Calculated properties

- cubic FeBaO3 in Pm-3m: r2SCAN meta-GGA enthalpy of formation -2.20 eV/atom